Calculated properties

DFT (r2SCAN) run on CoNiSn2 [Pnnm] (remark: doubtful: it includes the strain energy of another functional's geometry) finished: heat of formation = -0.05 eV/atom
SevenNet-l3i5 (machine-learned potential) run on NaInSnO4 [Pmc2_1] finished: heat of formation = -1.64 eV/atom